Q: What does PBEsol, at the ground state's structure give for KGd(CO3)2 [#15]?
A: The estimated depth of Ce³⁺'s 5d level below the conduction band is 0.70 eV.

Q: What does PBEsol, at the ground state's structure give for LaYB2O6 [#2]?
A: The estimated depth of Ce³⁺'s 5d level below the conduction band is 0.76 eV.

Task: estimate the PBEsol, at the ground state's structure result for Sr2CaAlO4F [#46].
Answer: estimated depth of Ce³⁺'s 5d level below the conduction band 1.22 eV

Q: What does PBEsol, at the ground state's structure give for NaY3SiS7 [#173]?
A: The estimated depth of Ce³⁺'s 5d level below the conduction band is 0.35 eV.